First-principles data

Br2 Ti1, 2D sheet, uniaxial strain εxx = +2.4%, x ∥ shortest lattice vector
functional: r2SCAN+rVV10
elastic strain energy: 4.282 meV per atom
in-plane uniaxial stress (+ tensile, − compressive): 1.596 N/m

rhombohedral B2 Ge1 O6 Pb1 (R-3), +1.5% equibiaxial strain in (0001)
functional: SevenNet-0 (machine-learned potential)
elastic strain energy: 3.549 meV per atom
direction-averaged in-plane stress σip (positive for tension): 3.378 GPa

anatase (TiO2), -3% equibiaxial strain in (110)
functional: RPBE
elastic strain energy: 14.10 meV per atom
direction-averaged in-plane stress σip (positive for tension): -6.383 GPa

monoclinic ordered Hf0.25Ti0.75O2 (P2/m), -1.5% equibiaxial strain in (100)
functional: SevenNet-0+D3(BJ) (machine-learned potential)
elastic strain energy: 4.083 meV per atom
direction-averaged in-plane stress σip (positive for tension): -3.955 GPa

orthorhombic Cd1 Na1 Sb1 (Pnma), +1.2% equibiaxial strain in (100)
functional: SevenNet-0 (machine-learned potential)
elastic strain energy: 1.102 meV per atom
direction-averaged in-plane stress σip (positive for tension): 0.519 GPa

Au4InAg (R3), +2% biaxial strain in the (0001) plane, other dimensions held
functional: DFT-PBEsol
remark: doubtful
elastic strain energy: 12.95 meV per atom

Fe3ZnC (Pm-3m), -0.8% biaxial strain in the (001) plane
functional: CHGNet 0.3.0 (machine-learned potential)
elastic strain energy: 1.205 meV per atom
direction-averaged in-plane stress σip (positive for tension): -2.419 GPa

In4Se3S, sheet, +1% biaxial strain in its plane
functional: PET-OMAD-S (machine-learned potential)
elastic strain energy: 1.429 meV per atom
mean in-plane 2D stress (positive = tensile): 0.656 N/m

rhombohedral NaNbO3 (R3c), uniaxial strain ∥ [0001]: -1.5%
functional: SevenNet-0 (machine-learned potential)
elastic strain energy: 1.232 meV per atom
σ (uniaxial, tension positive): -2.087 GPa

zinc-blende ZnS (F-43m), +0.5% equibiaxial strain in (111)
functional: Stillinger-Weber (force field)
elastic strain energy: 0.295 meV per atom
direction-averaged in-plane stress σip (positive for tension): 0.472 GPa

P1 Te2 Ti1 Zr1, 2D sheet, uniaxial strain of +2.4% in the sheet plane, transverse to the shortest primitive vector
functional: PET-OMat-S (machine-learned potential)
elastic strain energy: 3.841 meV per atom
in-plane uniaxial stress (+ tensile, − compressive): 2.068 N/m

Ga3Al3As2Sb4 (Cm), -1.6% biaxial strain in the (100) plane
functional: DFT-PBEsol
elastic strain energy: 5.581 meV per atom
direction-averaged in-plane stress σip (positive for tension): -2.036 GPa

rhombohedral Bi1 Fe2 O6 Ti1 (R3), -2% equibiaxial strain in (11-20)
functional: CHGNet 0.3.0 (machine-learned potential)
elastic strain energy: 4.673 meV per atom
direction-averaged in-plane stress σip (positive for tension): -2.982 GPa

trigonal Cd6 S2 Se3 Te1 (P31m), uniaxial strain ∥ [0001]: +1.2%
functional: Stillinger-Weber (force field)
elastic strain energy: 1.097 meV per atom
σ (uniaxial, tension positive): 1.062 GPa

monoclinic Al1 N8 Sc1 Y6 (C2/m), +0.5% equibiaxial strain in (001)
functional: DFT-PBEsol
elastic strain energy: 0.728 meV per atom
direction-averaged in-plane stress σip (positive for tension): 1.881 GPa

trigonal C2 Nb3 V1 (P3m1), [0001]–[11-20] shear strain: +3.6%
functional: DFT-PBE
elastic strain energy: 1.411 meV per atom
tangential stress: 1.446 GPa